Computed values

- Ni₂VGe in P2₁/m, #11, (010)-oriented surface, d_slab = 3.8 Å: HSE06 hybrid DFT electronic density of states near the Fermi level (within about 0.2 eV) 0.649 states/eV per atom
- W8Ge2GaSi13 in Imm2, far pair: mBEEF (remark: doubtful: it includes the strain energy of another functional's geometry) pair interaction energy E_int (negative values indicate attraction) 0.321 eV
- Ni₄Br₅Cl₃ in P1, #1: r2SCAN+rVV10 mean interatomic distance between bromine and its 2 nearest neighbouring atoms 2.335 Å
- Co₂PtFe₂Mn in P2/m, #10: GGA-PBEsol magnetic moment 2.16 μB/atom